Simulation summary

r2SCAN run on PaPt6B2 in R-3m, #166 finished: density = 17.06 g cm⁻³, energy relative to competing phases = -2 meV atom⁻¹, atomisation energy per atom = 6.47 eV per atom, N(E_F) = 0.30 per eV per atom
PBEsol run on Ru: the Ru(0001) surface with 1 O and 2 H added, structure a38666 finished: energy change from the start = -0.28 eV